{"formula": "Si(100)-(2×1), with one Cl on each dimer atom, after replacing 3.4 Cl per nm² by F", "case": "removal of one surface atom as SiF(g), 1.18 nm² cell", "xc": "RPBE//r2SCAN+rVV10", "remark": "not checked against measurements; an upper bound", "removal energy at the easiest site found, with any ligands taken from the surface [eV]": 5.15}